First-principles data

BH3 adsorbed on the clean RuAl(110) surface, molecular adsorption, coverage 1.00 nm⁻² / r2SCAN+rVV10 (remark: partly dissociated, with a bond stretched by over 18%) / minimum B-Al distance between adsorbate B and surface Al 2.42 Å / minimum B-Ru distance between adsorbate B and surface Ru 2.15 Å / minimum H-Ru distance between adsorbate H and surface Ru 1.70 Å / largest Δr(B–H) upon adsorption 0.227 Å